Computed values

ZnBe$_4$Te$_5$ (space group I$\bar{4}$m2, No. 119), temperature: 300; r²SCAN; lattice thermal conductivity along the most conductive direction at 300 K (BTE, r2SCAN) 29.26 W/mK; Tr(κ$_L$)/3 of the isotopically pure material at 300 K (BTE, r2SCAN functional) 29.23 W/mK; four-phonon scattering fraction for heat-carrying modes at 300 K from the Boltzmann transport equation with r2SCAN 10.0 %; Λ$_{50}$ at 300 K (phonon BTE, r2SCAN) 98.3 nm; lattice thermal conductivity along the a axis at 300 K from the Boltzmann transport equation with r2SCAN 29.26 W/mK; lattice thermal conductivity along the b axis at 300 K (BTE, r2SCAN) 29.26 W/mK
MgO$_2$ (space group Pa$\bar{3}$, No. 205), temperature: 300; r²SCAN; lattice thermal conductivity along the most conductive direction at 300 K (BTE, r2SCAN) 39.49 W/mK; Tr(κ$_L$)/3 of the isotopically pure material at 300 K (BTE, r2SCAN functional) 42.05 W/mK; four-phonon scattering fraction for heat-carrying modes at 300 K from the Boltzmann transport equation with r2SCAN 7.0 %; Λ$_{50}$ at 300 K (phonon BTE, r2SCAN) 34.7 nm; lattice thermal conductivity along the a axis at 300 K from the Boltzmann transport equation with r2SCAN 39.49 W/mK; lattice thermal conductivity along the b axis at 300 K (BTE, r2SCAN) 39.49 W/mK
Cs5KTi2O7 (space group P21), temperature: 300; r²SCAN; lattice thermal conductivity along the most conductive direction at 300 K (BTE, r2SCAN) 0.49 W/mK; Tr(κ$_L$)/3 of the isotopically pure material at 300 K (BTE, r2SCAN functional) 0.47 W/mK; four-phonon scattering fraction for heat-carrying modes at 300 K from the Boltzmann transport equation with r2SCAN 23.9 %; Λ$_{50}$ at 300 K (phonon BTE, r2SCAN) 7.2 nm; lattice thermal conductivity along the a axis at 300 K from the Boltzmann transport equation with r2SCAN 0.49 W/mK; lattice thermal conductivity along the b axis at 300 K (BTE, r2SCAN) 0.48 W/mK
Cs$_3$SrBiZrTe$_3$ (space group P2$_1$, No. 4); r²SCAN; lattice thermal conductivity along the most conductive direction at 300 K (BTE, r2SCAN) 0.29 W/mK
MgGaAlO4 (space group Imma); r²SCAN; lattice thermal conductivity along the most conductive direction at 300 K (BTE, r2SCAN) 27.56 W/mK
SnO$_2$ (space group Pbca, No. 61), temperature: 300; r²SCAN; lattice thermal conductivity along the most conductive direction at 300 K (BTE, r2SCAN) 20.16 W/mK; Tr(κ$_L$)/3 of the isotopically pure material at 300 K (BTE, r2SCAN functional) 19.93 W/mK; four-phonon scattering fraction for heat-carrying modes at 300 K from the Boltzmann transport equation with r2SCAN 3.0 %; Λ$_{50}$ at 300 K (phonon BTE, r2SCAN) 86.2 nm; lattice thermal conductivity along the a axis at 300 K from the Boltzmann transport equation with r2SCAN 17.99 W/mK; lattice thermal conductivity along the b axis at 300 K (BTE, r2SCAN) 20.16 W/mK; vs lab value: SnO2 (rutile, P42/mnm): thermal conductivity 55 W/(m K) (in the basal plane)
2H-CuScO2 (space group P63/mmc), temperature: 300; r²SCAN; lattice thermal conductivity along the most conductive direction at 300 K (BTE, r2SCAN) 33.94 W/mK; Tr(κ$_L$)/3 of the isotopically pure material at 300 K (BTE, r2SCAN functional) 25.88 W/mK; four-phonon scattering fraction for heat-carrying modes at 300 K from the Boltzmann transport equation with r2SCAN 11.5 %; Λ$_{50}$ at 300 K (phonon BTE, r2SCAN) 102.7 nm; c-axis lattice thermal conductivity at 300 K from the Boltzmann transport equation with r2SCAN 33.94 W/mK
RbSr$_{10}$SnSb$_9$ (space group Iba2, No. 45), temperature: 300; r2SCAN+rVV10; lattice thermal conductivity along the most conductive direction at 300 K (BTE, r2SCAN) 0.42 W/mK; Tr(κ$_L$)/3 of the isotopically pure material at 300 K (BTE, r2SCAN functional) 0.41 W/mK; four-phonon scattering fraction for heat-carrying modes at 300 K from the Boltzmann transport equation with r2SCAN 12.0 %; Λ$_{50}$ at 300 K (phonon BTE, r2SCAN) 13.6 nm; lattice thermal conductivity along the a axis at 300 K from the Boltzmann transport equation with r2SCAN 0.42 W/mK; lattice thermal conductivity along the b axis at 300 K (BTE, r2SCAN) 0.39 W/mK
KZn2ScO4 (space group R-3m), temperature: 300; r²SCAN; lattice thermal conductivity along the most conductive direction at 300 K (BTE, r2SCAN) 17.00 W/mK; Tr(κ$_L$)/3 of the isotopically pure material at 300 K (BTE, r2SCAN functional) 14.16 W/mK; four-phonon scattering fraction for heat-carrying modes at 300 K from the Boltzmann transport equation with r2SCAN 7.1 %; Λ$_{50}$ at 300 K (phonon BTE, r2SCAN) 28.6 nm; lattice thermal conductivity along the a axis at 300 K from the Boltzmann transport equation with r2SCAN 17.00 W/mK; lattice thermal conductivity along the b axis at 300 K (BTE, r2SCAN) 17.00 W/mK
B$_2$AsP (space group Pna2$_1$, No. 33); r²SCAN; lattice thermal conductivity along the most conductive direction at 300 K (BTE, r2SCAN) 223.84 W/mK
MnGe3O8 (space group Cmmm), temperature: 300; r²SCAN (remark: without scattering by spins); lattice thermal conductivity along the most conductive direction at 300 K (BTE, r2SCAN) 52.02 W/mK; Tr(κ$_L$)/3 of the isotopically pure material at 300 K (BTE, r2SCAN functional) 41.97 W/mK; lattice thermal conductivity along the a axis at 300 K from the Boltzmann transport equation with r2SCAN 36.23 W/mK; lattice thermal conductivity along the b axis at 300 K (BTE, r2SCAN) 32.40 W/mK; c-axis lattice thermal conductivity at 300 K from the Boltzmann transport equation with r2SCAN 52.02 W/mK
CaSn$_4$Te$_5$ (space group I4/m, No. 87), temperature: 300; r2SCAN+rVV10; lattice thermal conductivity along the most conductive direction at 300 K (BTE, r2SCAN) 1.78 W/mK; Tr(κ$_L$)/3 of the isotopically pure material at 300 K (BTE, r2SCAN functional) 1.39 W/mK; four-phonon scattering fraction for heat-carrying modes at 300 K from the Boltzmann transport equation with r2SCAN 27.8 %; Λ$_{50}$ at 300 K (phonon BTE, r2SCAN) 3.9 nm; lattice thermal conductivity along the a axis at 300 K from the Boltzmann transport equation with r2SCAN 1.18 W/mK; lattice thermal conductivity along the b axis at 300 K (BTE, r2SCAN) 1.18 W/mK
Be$_2$SiO$_4$ (space group R$\bar{3}$, No. 148), temperature: 300; r²SCAN; lattice thermal conductivity along the most conductive direction at 300 K (BTE, r2SCAN) 80.83 W/mK; Tr(κ$_L$)/3 of the isotopically pure material at 300 K (BTE, r2SCAN functional) 61.41 W/mK; four-phonon scattering fraction for heat-carrying modes at 300 K from the Boltzmann transport equation with r2SCAN 2.7 %; Λ$_{50}$ at 300 K (phonon BTE, r2SCAN) 167.6 nm; lattice thermal conductivity along the a axis at 300 K from the Boltzmann transport equation with r2SCAN 50.93 W/mK; lattice thermal conductivity along the b axis at 300 K (BTE, r2SCAN) 50.93 W/mK
LaNdO$_2$Te (space group I4mm, No. 107), temperature: 300; r²SCAN; lattice thermal conductivity along the most conductive direction at 300 K (BTE, r2SCAN) 9.52 W/mK; Tr(κ$_L$)/3 of the isotopically pure material at 300 K (BTE, r2SCAN functional) 7.77 W/mK; four-phonon scattering fraction for heat-carrying modes at 300 K from the Boltzmann transport equation with r2SCAN 12.9 %; Λ$_{50}$ at 300 K (phonon BTE, r2SCAN) 20.7 nm; lattice thermal conductivity along the a axis at 300 K from the Boltzmann transport equation with r2SCAN 9.52 W/mK; lattice thermal conductivity along the b axis at 300 K (BTE, r2SCAN) 9.52 W/mK
Cs$_2$K$_4$Pd$_3$C$_6$ (space group P31m, No. 157); r²SCAN; lattice thermal conductivity along the most conductive direction at 300 K (BTE, r2SCAN) 6.89 W/mK
ordered Sn$_{0.5}$Ge$_{0.5}$Te (space group P6$_3$mc, No. 186); r2SCAN+rVV10; lattice thermal conductivity along the most conductive direction at 300 K (BTE, r2SCAN) 4.41 W/mK
BeGeN2 (space group I-42d), temperature: 300; r²SCAN; lattice thermal conductivity along the most conductive direction at 300 K (BTE, r2SCAN) 88.31 W/mK; Tr(κ$_L$)/3 of the isotopically pure material at 300 K (BTE, r2SCAN functional) 95.42 W/mK; four-phonon scattering fraction for heat-carrying modes at 300 K from the Boltzmann transport equation with r2SCAN 1.0 %; Λ$_{50}$ at 300 K (phonon BTE, r2SCAN) 256.8 nm; lattice thermal conductivity along the a axis at 300 K from the Boltzmann transport equation with r2SCAN 74.29 W/mK; lattice thermal conductivity along the b axis at 300 K (BTE, r2SCAN) 74.29 W/mK
TaNiAl (space group F$\bar{4}$3m, No. 216), temperature: 300; r²SCAN; lattice thermal conductivity along the most conductive direction at 300 K (BTE, r2SCAN) 40.60 W/mK; Tr(κ$_L$)/3 of the isotopically pure material at 300 K (BTE, r2SCAN functional) 40.83 W/mK; four-phonon scattering fraction for heat-carrying modes at 300 K from the Boltzmann transport equation with r2SCAN 2.8 %; Λ$_{50}$ at 300 K (phonon BTE, r2SCAN) 632.3 nm; lattice thermal conductivity along the a axis at 300 K from the Boltzmann transport equation with r2SCAN 40.60 W/mK; lattice thermal conductivity along the b axis at 300 K (BTE, r2SCAN) 40.60 W/mK
RbNaCaI$_3$Br (space group Pnma, No. 62), temperature: 300; r²SCAN; lattice thermal conductivity along the most conductive direction at 300 K (BTE, r2SCAN) 0.63 W/mK; Tr(κ$_L$)/3 of the isotopically pure material at 300 K (BTE, r2SCAN functional) 0.38 W/mK; four-phonon scattering fraction for heat-carrying modes at 300 K from the Boltzmann transport equation with r2SCAN 23.0 %; Λ$_{50}$ at 300 K (phonon BTE, r2SCAN) 4.4 nm; lattice thermal conductivity along the a axis at 300 K from the Boltzmann transport equation with r2SCAN 0.30 W/mK; lattice thermal conductivity along the b axis at 300 K (BTE, r2SCAN) 0.63 W/mK
BeScAlTiO$_6$ (space group P2$_1$2$_1$2$_1$, No. 19), temperature: 300; r²SCAN; lattice thermal conductivity along the most conductive direction at 300 K (BTE, r2SCAN) 9.55 W/mK; Tr(κ$_L$)/3 of the isotopically pure material at 300 K (BTE, r2SCAN functional) 9.21 W/mK; four-phonon scattering fraction for heat-carrying modes at 300 K from the Boltzmann transport equation with r2SCAN 2.5 %; Λ$_{50}$ at 300 K (phonon BTE, r2SCAN) 55.8 nm; lattice thermal conductivity along the a axis at 300 K from the Boltzmann transport equation with r2SCAN 8.33 W/mK; lattice thermal conductivity along the b axis at 300 K (BTE, r2SCAN) 9.55 W/mK
Ba2Hf7O16 (space group R-3); r²SCAN; lattice thermal conductivity along the most conductive direction at 300 K (BTE, r2SCAN) 6.12 W/mK
PaCoSn (space group F$\bar{4}$3m, No. 216), temperature: 300; r²SCAN; lattice thermal conductivity along the most conductive direction at 300 K (BTE, r2SCAN) 14.11 W/mK; Tr(κ$_L$)/3 of the isotopically pure material at 300 K (BTE, r2SCAN functional) 14.34 W/mK; four-phonon scattering fraction for heat-carrying modes at 300 K from the Boltzmann transport equation with r2SCAN 7.0 %; Λ$_{50}$ at 300 K (phonon BTE, r2SCAN) 36.0 nm; lattice thermal conductivity along the a axis at 300 K from the Boltzmann transport equation with r2SCAN 14.11 W/mK; lattice thermal conductivity along the b axis at 300 K (BTE, r2SCAN) 14.11 W/mK
MgNb$_6$O$_{16}$ (space group P1, No. 1), temperature: 300; r²SCAN; lattice thermal conductivity along the most conductive direction at 300 K (BTE, r2SCAN) 3.70 W/mK; Tr(κ$_L$)/3 of the isotopically pure material at 300 K (BTE, r2SCAN functional) 3.48 W/mK; four-phonon scattering fraction for heat-carrying modes at 300 K from the Boltzmann transport equation with r2SCAN 7.9 %; Λ$_{50}$ at 300 K (phonon BTE, r2SCAN) 13.0 nm; lattice thermal conductivity along the a axis at 300 K from the Boltzmann transport equation with r2SCAN 3.65 W/mK; lattice thermal conductivity along the b axis at 300 K (BTE, r2SCAN) 3.58 W/mK
Ba$_2$AuAs (space group R$\bar{3}$m, No. 166); r2SCAN+rVV10; lattice thermal conductivity along the most conductive direction at 300 K (BTE, r2SCAN) 1.46 W/mK